DFT results

When C3H6N10O3 (space group P1) (at 2 GPa) is calculated with rVV10, the directional harmonic mean hole mass ⟨1/mh*⟩⁻¹ is 1.771 m₀.
When V₂OH₂F₂ (space group C2/c) (under +1.2% shear between [010] and [001]) is calculated with optB88-vdW (remark: doubtful), the directional harmonic mean hole mass ⟨1/mh*⟩⁻¹ is 4.172 m₀.
We ran r2SCAN on Ba₂ZnO₂Cl₂ (space group C2/m) (remark: doubtful) and found that its directional harmonic mean hole mass ⟨1/mh*⟩⁻¹ is 3.226 m₀.
When In4GaScN6 (space group P3) (on the lattice of In4GaAlN6) is calculated with PBEsol, the directional harmonic mean hole mass ⟨1/mh*⟩⁻¹ is 0.440 m₀.
When ordered Ga₀.₆₂₅Al₀.₃₇₅Se₀.₈₇₅S₀.₁₂₅ (space group P3m1) is calculated with r²SCAN+D3(BJ), the directional harmonic mean hole mass ⟨1/mh*⟩⁻¹ is 0.621 m₀.
When orthorhombic perovskite MgGeO₃ is calculated with PBEsol (remark: doubtful), the directional harmonic mean hole mass ⟨1/mh*⟩⁻¹ is 1.460 m₀.
When R-Nb₂O₅ (space group C2/m) (-2% biaxial strain parallel to (010)) is calculated with r2SCAN, the directional harmonic mean hole mass ⟨1/mh*⟩⁻¹ is 1.889 m₀, the strain energy per atom is 11.33 meV/atom and the average of the two in-plane principal stresses (tension taken as positive) is -6.499 GPa.
We ran PBEsol on Bi₂YInO₆ (space group Pc) (-1.2% biaxial strain parallel to (001)) (remark: doubtful) and found that its directional harmonic mean hole mass ⟨1/mh*⟩⁻¹ is 2.197 m₀.
We ran r2SCAN on ordered MgSe₀.₂₅S₀.₂₅Te₀.₅ (space group P1) (remark: doubtful) and found that its directional harmonic mean hole mass ⟨1/mh*⟩⁻¹ is 0.550 m₀.
We ran LDA+U on RTP (RbTiPO₅) (remark: doubtful) and found that its directional harmonic mean hole mass ⟨1/mh*⟩⁻¹ is 2.161 m₀.
We ran PBEsol on Na₂CdSiSe₄ (space group I4̄2m) and found that its directional harmonic mean hole mass ⟨1/mh*⟩⁻¹ is 1.035 m₀, its single-crystal elastic constant C11 is 41.02 GPa, its single-crystal elastic constant C12 is 34.14 GPa, its single-crystal elastic constant C13 is 24.81 GPa and its single-crystal elastic constant C33 is 54.67 GPa.
When C₁₈H₁₀Br₂N₂ (space group P2₁/c) is calculated with r²SCAN+D3(BJ), the directional harmonic mean hole mass ⟨1/mh*⟩⁻¹ is 2.788 m₀.
When Ca₆SO₂Br₆ (space group P3̄1m) is calculated with r²SCAN+D3(BJ), the directional harmonic mean hole mass ⟨1/mh*⟩⁻¹ is 1.164 m₀, the isotropic shear modulus μ (Hill approximation) is 13.45 GPa, the Hill-averaged Young's modulus is 34.68 GPa, the single-crystal elastic constant C11 is 69.72 GPa and the single-crystal elastic constant C12 is 27.38 GPa.
When K₂H₂Te (space group C2/c) is calculated with HLE17 (remark: doubtful), the directional harmonic mean hole mass ⟨1/mh*⟩⁻¹ is 3.434 m₀.
When BaSn3O4 (space group P-62c) is calculated with PBEsol, the directional harmonic mean hole mass ⟨1/mh*⟩⁻¹ is 0.801 m₀, the isotropic shear modulus μ (Hill approximation) is 22.13 GPa, the Hill-averaged Young's modulus is 56.50 GPa, the single-crystal elastic constant C11 is 55.50 GPa and the single-crystal elastic constant C12 is 34.10 GPa.
When C19Cr2Fe3O19Sb2 (space group P-1) is calculated with r2SCAN (remark: doubtful), the directional harmonic mean hole mass ⟨1/mh*⟩⁻¹ is 4.095 m₀.
When AlN (space group Fm3̄m) (ε = +1.5% along [001], all other strain components zero) is calculated with MN12-L, the directional harmonic mean hole mass ⟨1/mh*⟩⁻¹ is 0.629 m₀.
We ran r²SCAN+D3(BJ) on HgInTeI (space group P3m1) (-0.8% biaxial strain in the (0001) plane) and found that its directional harmonic mean hole mass ⟨1/mh*⟩⁻¹ is 0.358 m₀, its strain energy per atom is 0.721 meV/atom and its average of the two in-plane principal stresses (tension taken as positive) is -0.395 GPa.
When Pb2Zn2Se3Te (space group C2) is calculated with PBEsol (remark: doubtful), the directional harmonic mean hole mass ⟨1/mh*⟩⁻¹ is 0.578 m₀.
We ran GLLB-SC on B₂PAs (space group R3m) and found that its directional harmonic mean hole mass ⟨1/mh*⟩⁻¹ is 0.256 m₀.
When ZrMo2O8 (space group P-3m1) (+2% uniaxial strain along [1-100], other dimensions held) is calculated with r²SCAN+D3(BJ) (remark: doubtful), the directional harmonic mean hole mass ⟨1/mh*⟩⁻¹ is 2.944 m₀.
We ran PBEsol on LiPbBr₃ (space group Pm3̄m) and found that its directional harmonic mean hole mass ⟨1/mh*⟩⁻¹ is 0.125 m₀, its isotropic shear modulus μ (Hill approximation) is 6.59 GPa, its Hill-averaged Young's modulus is 17.92 GPa, its single-crystal elastic constant C11 is 52.79 GPa and its single-crystal elastic constant C12 is 5.57 GPa.
When KMgCuO2 (space group P2/c) is calculated with PBEsol (remark: doubtful), the directional harmonic mean hole mass ⟨1/mh*⟩⁻¹ is 0.931 m₀.
When Sn2HfSiO6 (space group R3) is calculated with r²SCAN+rVV10, the directional harmonic mean hole mass ⟨1/mh*⟩⁻¹ is 0.460 m₀.